Computed values

| compound | symmetry | case | theory | remark | result | measured |
|---|---|---|---|---|---|---|
| D8m pentavanadium trisilicide (301) | - | - | r2SCAN meta-GGA | - | specific surface energy 2.7 J m-2 | - |
| RbAg3Te2 | No. 12 | - | r2SCAN+rVV10 | - | formation energy per atom -0.5 eV/atom | - |
| Ca2NdTaO6 | No. 4 | temperature: 300 | Boltzmann equation in r2SCAN | - | κl,avg at T = 300 K (r²SCAN) 2.05 W/mK; κ_lat along the lowest-conductivity axis (T = 300 K, BTE, r²SCAN) 1.97 W/mK; κph anisotropy ratio (max/min, 300 K, r2SCAN-BTE) 1.10; r2SCAN Boltzmann-equation mean phonon linewidth relative to frequency at 300 K 3.96 %; fraction of the phonon thermal conductivity carried by interband tunneling at 300 K (r2SCAN BTE) 27.09 % | - |
| La3Ir3Si2 | No. 62 | - | r2SCAN meta-GGA | - | magnetization M 0.0 μ_B/atom | - |
| Cd4BeTe5 | I-4 | temperature: 300 | HSE06 hybrid DFT | - | lattice thermal conductivity along the c axis at 300 K (BTE, HSE06) 3.95 W/mK | - |
| HgZnSi2As4 | No. 82 | - | r2SCAN+rVV10 | - | shear modulus of elasticity 41 GPa; Young's modulus E 105 GPa | - |
| beta-iron monoboride | No. 62 | - | r2SCAN meta-GGA | - | shear modulus of elasticity 165 GPa; Young's modulus E 402 GPa | Young's modulus 343 GPa (298 K) |
| β-niobium hemicarbide | No. 162 | - | r2SCAN meta-GGA | - | electron-phonon resistivity at 300 K along the direction of highest conductivity 30.50 micro-ohm cm | - |
| Sc2CI2 | R-3m | - | HSE06 with spin-orbit coupling | - | energy gap Eg from HSE06 with spin-orbit interaction 0.41 eV; E_inv (HSE06, negative for inverted bands) 1.91 eV | - |
| SrMo2O2(P2O7)2 | No. 14 | - | HSE06 hybrid DFT | without scattering by spins | a-axis lattice thermal conductivity at 300 K (BTE, HSE06) 1.83 W/mK; BTE-calculated LTC along the b axis at 300 K using HSE06 1.90 W/mK; lattice thermal conductivity along the c axis at 300 K (BTE, HSE06) 1.93 W/mK; average isotopically pure lattice thermal conductivity at 300 K (BTE, HSE06) 1.88 W/mK; largest principal value of the lattice thermal conductivity tensor at 300 K (HSE06, phonon BTE) 1.93 W/mK | - |
| NbW | No. 65 | - | r2SCAN meta-GGA | - | formation energy per atom 0.0 eV/atom | - |
| Ca3Ga2N4 | No. 15 | - | HSE06 hybrid DFT | - | calculated smallest direct band-gap energy Eg,dir 3.18 eV; calculated E_gap with SO coupling 3.18 eV | - |
| TiCrMn | No. 38 | - | r2SCAN meta-GGA | - | average volume per atom 14 Å³ per atom | - |
| Li2CN2 (dilithium cyanamide) | No. 139 | - | r2SCAN meta-GGA | - | formation energy per atom -0.8 eV/atom | - |
| KCuO2 (potassium cuprate(III)) | No. 63 | - | r2SCAN+U | - | formation energy per atom -1.1 eV/atom | - |
| FeIn3 | P42/mnm | (111) surface | r2SCAN meta-GGA | - | specific surface energy 0.7 J m-2 | - |